Calculated properties

Task: estimate the r2SCAN result for an In atom (with a share of the trapped electrons; neighbours O at 2.12, 2.15, 2.18 and 2.32 Å; nearest metal Ga at 2.81 Å; 1.89 Å from the defect) at an O vacancy (charge 0; the missing O was bonded to 1 In and 2 Ga; nearest metals Ga at 1.5 Å, In at 1.9 Å, Ga at 2.7 Å, Zn at 3.2 Å and Zn at 3.3 Å) in amorphous InGaZnO4 of low density (4.75 g/cm³) (remark: not checked against measurements; a learned potential made the glass; with the core hole its sign may differ).
Answer: initial-state In 1s core-level binding energy shift relative to the In average in the defect-free film 0.23 eV and initial-state ΔBE(In 1s) vs. the same atom without the defect -0.02 eV